Computed values

In2Al2P3As in P-4m2, -1.5% uniaxial strain along [110] | mBEEF | computed bandgap energy: 1.63 eV
cubic perovskite CsHgF₃ | PBEsol | frequency of the lowest Γ-point optical mode (negative values denote imaginary frequencies): 57.64 1/cm